Calculated properties

crystal  system  theory  remark  result
α-cristobalite SiO2(101) with 4.9 single silanols per nm²  band of the rock of CH3 bonded to Si (mixed with the bend of OH bonded to Si; the highest in wavenumber of 3 such; 4 modes per cell) at the reacting site after the step O-H* + SiMe3(NMe2) → O-SiMe3* + HNMe2, 1.6 nm² cell  GGA-PBEsol  not checked against measurements; the product may have lower forms; rough, from few k-points  sum of the two in-plane components of the infrared intensity per cell 690 km/mol
otherwise H-saturated Si(110) surface  band of the Ge-Cl stretch of Cl bonded to Ge (one mode per cell) at the reacting site after the step SiH2Cl2(g) → SiH2Cl* + Cl* (at two bonded surface atoms (bare Ge and bare Ge)), 1.3 nm² cell  rev-vdW-DF2  not checked against measurements; the product may have lower forms; less sure, as it couples to atoms that were held  IR intensity per cell with the field normal to the surface 2.9 km/mol
hydroxylated m-HfO2(-111) with 2.3 terminal and 2.3 bridging OH groups per nm²  band of the O-H stretch of hydrogen-bonded OH bonded to two Hf (one mode per cell) at the reacting site before the step O-H* + AlEt3 → O-AlEt2* + C2H6, 1.3 nm² cell  GGA-PBEsol  not checked against measurements  IR intensity per cell with the field normal to the surface 47 km/mol
amorphous InGaZnO4 with a surface OH density of 6.9 nm⁻²  band of the rock of SiH2 bonded to two O (mixed with the skeletal bend at SiH2 bonded to two O; one mode per cell) at the reacting site after the step O-H* + O-SiH3* → (O)2SiH2* + H2 (earlier: SiH3(NiPr2) binds at O-H and loses NiPr2 as HNiPr2), 1.2 nm² cell  rev-vdW-DF2  not checked against measurements; one small patch, and a learned potential made the glass; the product may have lower forms  IR intensity per cell with the field normal to the surface 26 km/mol
amorphous Si3N4 with 4.3 NH2 and 4.3 NH per nm²  band of the rock of NH2 bonded to Si (mixed with the motion of the slab's own bonds; the higher in wavenumber of 2 such; one mode per cell) at the reacting site before the step N-H* + HfCl4 → N-HfCl3* + HCl, 1.2 nm² cell  r2SCAN+rVV10  not checked against measurements; one small patch, and a learned potential made the glass  IR intensity per cell with the field normal to the surface 16 km/mol